surface step HfF* + H* → Hf* + HF* on the Hf/N-terminated HfN(100) surface by r2SCAN+rVV10//rev-vdW-DF2 (remark: the same calculation in rev-vdW-DF2 missed its lab check; freeing the products takes more than this barrier; a lower minimum lies just before the saddle; only an estimate, as no saddle converged; a reactant or product has no intact minimum) → activation barrier from the separately adsorbed reactants 2.98 eV
clean Co(0001), Ti atom (in Cl2Ti; bonded to 2 Cl, and to 4 Co of the surface) of the adsorbed product of the step TiCl3* → TiCl2* + Cl* (earlier: TiCl4 dissociates at its bond to Cl), adsorbed at an areal density of 1.19/nm² by r2SCAN on r2SCAN+rVV10 geometries (remark: the product may have lower forms) → Bader charge of Ti (ground state) 1.46 e, Bader charge of Ti (with the core hole, counting its charge) 1.10 e, local spin moment of Ti (ground state) -0.89 μB, local spin moment of Ti (with the core hole) -2.36 μB, adsorbate's gain of Bader electrons with the core hole (which overstates the charge transfer) 1.30
reaction TiI4* + SiI3* → TiI3* + SiI4* on C49-TiSi2(021) with Si termination (axis convention a < c < b) by harmonic transition-state theory on rev-vdW-DF2 (remark: this method missed its lab check on barriers; the surface itself rearranges; an adsorbate has partly split; close to its periodic image, so may depend on the cell's size; further bonds break past the saddle) → log10 of the forward rate constant in s⁻¹ (200 °C, per site at unit coverages) 0.0, log10 of the forward rate constant in s⁻¹ (300 °C, per site at unit coverages) 2.5, log10 of the forward rate constant in s⁻¹ (400 °C, per site at unit coverages) 4.2
clean Cu(111) dosed with 9.1 Cl atoms per nm², one impact of a neutral 35 eV Ar atom, incident along the surface normal, impact point 0.1 Å from the centre of the widest gap among the topmost atoms, path 0.09 Å from Cu at 0.5 Å below the top and 1.39 Å from Cu at 2.5 Å below the top, substrate at 0 K, depths relative to the highest host atom, positive downward by r2SCAN molecular dynamics (remark: one trajectory, not a mean) → kinetic energy of the projectile (at 1 fs) 35.06 eV, kinetic energy of the projectile (at 6 fs) 35.02 eV, kinetic energy of the projectile (at 11 fs) 34.82 eV, kinetic energy of the projectile (at 16 fs) 33.79 eV, kinetic energy of the projectile (at 21.4 fs) 20.90 eV, kinetic energy of the projectile (at 23.9 fs) 5.60 eV
vitreous ZnSnO$_3$, reaction Zn-O + H2O → Zn-OH + H-O of one molecule with one Zn-O bond, at one 2.01 Å bond picked for a low transition state, with the attacked Zn bonded to 4 O, and the leaving O to 2 Sn and 1 Zn at angles of 98° and 132° to the bond, before the molecule comes by r2SCAN+rVV10 (remark: a learned potential made the glass) → Bader charge of the attacked Zn 1.34 e, Bader charge of the leaving O -1.28 e
bare rutile TiO2(110), ordered monolayer of the phosphonic acid C18H39O3P (R-PO(OH)2 → RPO3H* + H*, R = octadecyl, H* on a surface anion) by rev-vdW-DF2 (remark: this kind of calculation missed its lab check; sensitive to the slab's thickness; at one density or more, not every molecule is bonded to the surface; at one density or more, protons moved, so the layer isn't quite the equation's product) → packing density with the lowest energy per molecule (out of 2.61, 3.49 and 5.23) 2.61 molecules/nm²
clean InN(0001)-2×2 with In adatoms, reaction PH3(g) → PH2* + H* (dissociative adsorption; PH2 goes to the In rest atom and H to the In adatom) at an adatom and the nearest rest atom (bare In and bare In), 1.30 nm² cell by r2SCAN+rVV10 (remark: its electronic state is in doubt; the surface has already gained unpaired spins) → zero-point correction to the activation barrier (from the adsorbed state) -0.15 eV, zero-point correction to the adsorption energy before reaction 0.08 eV
the reaction AlH(EtCp)* → AlH* + (EtCp)* on Al/Ru-terminated RuAl(110) by optB88-vdW//rev-vdW-DF2 (remark: this method puts whole depositions too far uphill; an adsorbate's ring lies on the surface, and has nearly left its metal) → reaction energy (each species adsorbed separately) -0.02 eV
CH3C(CH2)CH2 adsorbed on Al-terminated Ni2Al3(10-11) by rev-vdW-DF2 → shortest bond from adsorbate C to surface Al 2.04 Å, longest C-C bond length within the adsorbate 1.54 Å
magnesium aluminate spinel (Fd-3m, no. 227), $\mathrm{Ru_{i}}$ by DD-RSH-CAM → distance from the Ru atom to its nearest neighbour, O (charge -2) 2.06 Å
gas-phase ligand exchange Al(C$_2$H$_5$)$_2$(CH$_3$) + Al(CH$_3$)$_3$ → Al(C$_2$H$_5$)(CH$_3$)$_2$ + Al(C$_2$H$_5$)(CH$_3$)$_2$ by r2SCAN-D4//ωB97X-D3(BJ) (remark: not checked against measurements) → reaction enthalpy at 298 K -0.4 kJ/mol
4H-SiC (P63mc) with Mg on 6.25% of the Si sites (3.0×10²¹ cm⁻³), periodic array of neutral dopants, site beside 4 C (quasi-cubic), at the undoped r2SCAN lattice, site symmetry 3m, no spin-orbit coupling by HSE06 on r2SCAN geometries (remark: not checked against measurements; another form is close in energy, and other methods may prefer it; one dopant per cell can't show mixed charge states) → number of free carriers per dopant in the host's bands 0.00
hydroxylated monoclinic HfO2(-111), with 2.3 terminal OH and 2.3 bridging OH per nm², one impact of a neutral 25 eV Ar atom, incident along the normal, aimed at a point 0.1 Å from the highest Hf atom, on a line that passes 1.78 Å from O 0.7 Å below the top and 0.10 Å from Hf 1.7 Å below the top, slab at 0 K, depths below the host's highest atom, negative above it by r2SCAN molecular dynamics (remark: one trajectory, not a mean) → distance from the projectile to its nearest atom (at 39.7 fs) 2.21 Å, distance from the projectile to its nearest atom (at 48.7 fs) 2.85 Å, distance from the projectile to its nearest atom (at 57.7 fs) 3.07 Å
HfZrO4 (Pc), F on O's site next to Y on Zr's site, polar orthorhombic phase, Hf and Zr in alternate (001) planes, charge -1, spin 1/2, on the O site with 1 Hf and 2 Zr at a mean 2.11 Å, about C1 symmetry, nucleus: O with 2 Hf at 2.14 to 2.18 Å and 2 Zr at 2.14 to 2.18 Å, 2.18 Å from the atom with the most spin by HSE (remark: this charge is never the stable one) → principal ¹⁷O hyperfine value (smallest in size) 3.85 MHz, principal ¹⁷O hyperfine value (middle in size) 5.20 MHz, principal ¹⁷O hyperfine value (largest in size) -14.9 MHz, core-polarization part of the isotropic ¹⁷O hyperfine coupling 3.66 MHz
ruthenium (P6$_3$/mmc, no. 194), randomly distributed substitutional Mg on Ru sites, concentration of 12.0 per 100 host sites by r2SCAN on PBEsol geometries → density of states at the Fermi level 0.83 states/(eV atom)
the aqueous conversion of [La(SO4)(H2O)8]⁺ (capped square antiprismatic, singlet, ligand bound by 1 sulfuryl O) to [La(SO4)(H2O)7]⁺ (square antiprismatic, singlet, ligand bound by 1 sulfuryl O), balanced by liquid water; ligand, in any protonation state: sulfate by LC-ωPBE-D3(BJ)/SMD//B3LYP-D4 with no outer waters (remark: not checked against measurements) → standard Gibbs energy change at 25 °C -11.8 kJ/mol
aluminum silicate model compound SiF$_3$-OAl(OH)$_2$(H$_2$O) undergoing Si–O cleavage by H$_3$PO$_4$ in aqueous medium, 3 additional explicit water molecules, 1 M etchant, associative mechanism by ωB97M-V/SMD//B3LYP-D4 (remark: this method missed its lab check; includes the metal's uptake of water; the metal may hold too few waters; forms with a further bridge, which can be much lower, were left out) → electronic energy of the third intermediate relative to the separated reactants (adduct) -122.6 kJ/mol, electronic energy of the fourth transition state relative to the separated reactants (H transfer) -79.3 kJ/mol, electronic energy of the fourth intermediate relative to the separated reactants (adduct) -123.4 kJ/mol, electronic energy of the fifth transition state relative to the separated reactants (Si-O breaks and H transfer) -72.5 kJ/mol, electronic energy of the product complex relative to the separated reactants -109.4 kJ/mol
cubic yttrium oxide (Ia-3, no. 206), $\mathrm{Ge_{Y}}$-$\mathrm{N_{O}}$ complex, charge +1, spin 1/2, on the Y site with 6 O at a mean 2.28 Å, about C1 symmetry, nucleus: O with 4 Y at 2.19 to 2.31 Å, 4.69 Å from the atom with the most spin by HSE → principal ¹⁷O hyperfine value (smallest in size) -1.72 MHz, principal ¹⁷O hyperfine value (middle in size) -1.88 MHz, principal ¹⁷O hyperfine value (largest in size) -5.45 MHz, core-polarization part of the isotropic ¹⁷O hyperfine coupling 0.87 MHz
atomic N adsorbed on 4H-SiC(000-1), with one H on each top C atom, areal density of adsorbates: 1.02 nm⁻² by HSE06-D3//r2SCAN+rVV10 (remark: not checked against measurements; a bond of the surface opens) → adsorption energy (negative if bound) -2.23 eV, adsorption energy (against half a free N2 molecule) 2.68 eV
TaN (P-62m), Re migration by the interstitial mechanism by PBEsol on r2SCAN geometries (remark: not checked against measurements) → migration barrier (along [001]) 2.24 eV, migration barrier (in all three dimensions) 3.03 eV
vitreous WO$_3$, reaction W-O + H2 → W-H + H-O of one molecule with one W-O bond, for one representative 2.02 Å W–O bond, attacked W coordinated by 5 O, leaving O by 2 W, W–O–W angle 170° by transition-state theory on r2SCAN+rVV10 (remark: not checked against measurements; a learned potential made the glass; its cells are open ones, with large voids; reducing the cations instead may be far more favourable; rough, as the saddle's unstable mode wasn't resolved; the attacked bond doesn't fully break; no tunnelling or back reaction) → log10 of the prefactor in s⁻¹ (including the zero-point term, 25 °C) 8.7, log10 of the prefactor in s⁻¹ (including the zero-point term, 400 °C) 9.1, log10 of the prefactor in s⁻¹ (including the zero-point term, 900 °C) 9.0
amorphous In-Zn oxide (In:Zn = 5:1), H atom (neighbours In at 1.91 Å (which has 5 O), In at 1.98 Å (5 O); nearest O at 2.52 and 2.63 Å) at an O vacancy holding one H (charge -1; as H on metal; the missing O was bonded to 3 In; nearest metals In at 1.8 Å, In at 2.1 Å, In at 2.4 Å, In at 3.4 Å and In at 3.6 Å) by HSE06 on r2SCAN geometries (remark: such values missed their lab check, which had only other elements; a learned potential made the glass; it may ionize in a larger cell; metals trap two of the electrons, and in HSE06 such forms are almost never as stable as charge +1) → quadrupole coupling C_Q of ²H 0.057 MHz, field-gradient asymmetry η 0.06
Al vacancy near the SiO$_2$/Al$_{0.25}$Ga$_{0.75}$N interface, polar faces of Al$_{0.25}$Ga$_{0.75}$N, depth 5.9 Å into Al$_{0.25}$Ga$_{0.75}$N from interface 1 (metal-face Al$_{0.25}$Ga$_{0.75}$N(0001)/SiO$_2$ interface), bonded to 4 N by r²SCAN (remark: one site in one model; not converged with the cell's size; an unsure charge correction; the same calculation in HSE06 missed its lab check) → effective correlation energy U (charge -2) 0.51 eV
single Rh impurity atom in amorphous BN with sp² bonding, in charge state 0, mean value across supercells by r2SCAN+rVV10 on r2SCAN geometries (remark: not checked against measurements; the glass is a bond-switching model; the guest binds to a flaw of the glass in some cells; may be too low, as a lower state was found) → barrier to migrate 10 Å from its lowest site 1.77 eV